Simulation summary

Sc6Sn2O in P-3m1; DFT-r2SCAN; volume: 20 Å³ per atom